Compound	System	Method	Remark	Result
amorphous 2:1:2 indium-gallium-zinc oxide	O atom (bonded to 1 In, 1 Ga and 1 Zn; 2.80 Å from the defect) at interstitial H (charge +1; as a hydroxyl; nearest metals Zn at 2.5 Å, Zn at 2.5 Å, Zn at 2.5 Å, In at 2.6 Å and In at 2.7 Å)	HSE06 on r2SCAN geometries	such values missed their lab check; a learned potential made the glass; the structure isn't a minimum in HSE06	quadrupole coupling C_Q of ¹⁷O 4.30 MHz
amorphous 1:4:1 indium-gallium-zinc oxide	O atom (bonded to 1 In and 2 Ga at 1.87 to 2.39 Å), pristine structure from quench run 1	r2SCAN with semicore states	such values missed their lab check; a learned potential made the glass	quadrupole coupling C_Q of ¹⁷O 4.83 MHz
a-InGaZnO4	O atom (bonded to 2 In and 1 Ga; 3.49 Å from the defect) at interstitial H (charge +1; as a hydroxyl; nearest metals Zn at 2.5 Å, Zn at 2.5 Å, In at 2.6 Å, In at 2.8 Å and In at 3.1 Å)	LAK on r2SCAN geometries	such values missed their lab check; a learned potential made the glass; includes a lasting rearrangement of the glass	quadrupole coupling C_Q of ¹⁷O 5.83 MHz
a-In2O3	O atom (bonded to 4 In at 2.08 to 2.41 Å), pristine structure from quench run 1	HSE06 on r2SCAN geometries	such values missed their lab check; a learned potential made the glass	quadrupole coupling C_Q of ¹⁷O 1.80 MHz
amorphous 1:1:4 indium-gallium-zinc oxide	O atom (bonded to 4 Zn; 2.63 Å from the defect) at an O vacancy holding two H (charge 0; as two H on metals; the missing O was bonded to 1 In and 3 Zn; nearest metals Zn at 1.9 Å, Zn at 2.1 Å, Zn at 2.3 Å, In at 2.6 Å and Zn at 3.1 Å)	DFT (r2SCAN)	such values missed their lab check; a learned potential made the glass; the sign means little, as η is near 1	quadrupole coupling C_Q of ¹⁷O -2.39 MHz; field-gradient asymmetry η 0.90
amorphous 5:1:6 indium-gallium-zinc oxide	O atom (bonded to 2 In and 1 Zn at 1.89 to 2.03 Å), pristine structure from quench run 3	r2SCAN with semicore states	such values missed their lab check; a learned potential made the glass	quadrupole coupling C_Q of ¹⁷O 5.44 MHz
amorphous In-Ga-Zn oxide (In:Ga:Zn = 2:3:1)	O atom (bonded to 2 In, 1 Ga and 1 Zn; 3.72 Å from the defect) at an O vacancy holding two H (charge +2; as one H on metal and a hydroxyl; the missing O was bonded to 2 In, 1 Ga and 1 Zn; nearest metals Ga at 1.8 Å, In at 2.2 Å, Zn at 2.5 Å, In at 2.5 Å and In at 3.6 Å)	HSE06 on r2SCAN geometries	such values missed their lab check; a learned potential made the glass	quadrupole coupling C_Q of ¹⁷O 3.32 MHz
amorphous 5:1:3 indium-gallium-zinc oxide	O atom (bonded to 2 Ga and 1 Zn; 2.69 Å from the defect) at interstitial H (charge -1; as H on metal; nearest metals In at 1.8 Å, Ga at 2.0 Å, Ga at 2.6 Å, Zn at 2.8 Å and In at 3.4 Å)	HSE06 on r2SCAN geometries	such values missed their lab check; a learned potential made the glass; usually not the lowest form at this charge	quadrupole coupling C_Q of ¹⁷O 4.85 MHz
amorphous 1:3:6 indium-gallium-zinc oxide	O atom (bonded to 1 In, 1 Ga and 2 Zn; 2.93 Å from the defect) at an O vacancy (charge +2; the missing O was bonded to 1 In, 2 Ga and 1 Zn; nearest metals Zn at 2.3 Å, In at 2.6 Å, Ga at 2.8 Å, Ga at 2.9 Å and Ga at 3.1 Å)	LAK on r2SCAN geometries	such values missed their lab check; a learned potential made the glass	quadrupole coupling C_Q of ¹⁷O 1.86 MHz
amorphous In-Ga-Zn oxide (In:Ga:Zn = 1:3:2)	O atom (bonded to 1 In, 2 Ga and 1 Zn; 3.31 Å from the defect) at an O vacancy holding one H (charge -1; as H on metal; the missing O was bonded to 2 Ga and 1 Zn; nearest metals Zn at 1.2 Å, Ga at 1.8 Å, Ga at 2.2 Å, Zn at 3.1 Å and Zn at 3.6 Å)	HSE06 on r2SCAN geometries	such values missed their lab check; a learned potential made the glass; metals trap two of the electrons, and in HSE06 such forms are almost never as stable as charge +1; includes a lasting rearrangement of the glass	quadrupole coupling C_Q of ¹⁷O 2.97 MHz
amorphous Ga2O3	O atom (bonded to 3 Ga; to 4 Ga without the defect; 2.02 Å from the defect) at an O vacancy (charge +2; the missing O was bonded to 3 Ga; nearest metals Ga at 2.2 Å, Ga at 2.3 Å, Ga at 2.7 Å, Ga at 3.3 Å and Ga at 3.8 Å)	LAK on r2SCAN geometries	such values missed their lab check; a learned potential made the glass	quadrupole coupling C_Q of ¹⁷O 4.32 MHz
amorphous 4:2:3 indium-gallium-zinc oxide	O atom (bonded to 1 In and 2 Zn at 1.91 to 2.13 Å), pristine structure from quench run 4	HSE06 on r2SCAN geometries	such values missed their lab check; a learned potential made the glass	quadrupole coupling C_Q of ¹⁷O 4.23 MHz